Crystal  Space group  Case  Method  Calculated band gap [eV]
Co$_{3}$PtGeSi$_{3}$  R3, No. 146  +2.4% biaxial strain in the (0001) plane  RPBE  0.00
SnSi4Ge5  I-4  -0.8% uniaxial strain along [001]  GLLB-SC  0.84